Computed values

Task: estimate the hybrid DFT (HSE06) result for a Na-on-Ca substitution in C14 Laves phase Cd2Ca (1/12 substitution).
Answer: substitution energy 0.65 eV

Task: estimate the PET-MAD-S 1.6 (machine-learned potential) result for P substituting for N (next to 3 Hf and 3 Mo) in HfZr2MoN4 in P3m1 (1 in 16).
Answer: substitution energy 1.86 eV

Q: What does PET-OMAD-S (machine-learned potential) give for a Cd-on-Mg substitution (next to 6 Ga and 6 Mg) in GaMg2 in P-62m (1/24 substitution)?
A: The substitution energy is -0.09 eV.

Task: estimate the SevenNet-l3i5 (machine-learned potential) result for a Sb-on-In substitution (site 2 of 2) in AlIn3As4 in R-3m (1/12 substitution).
Answer: substitution energy 0.25 eV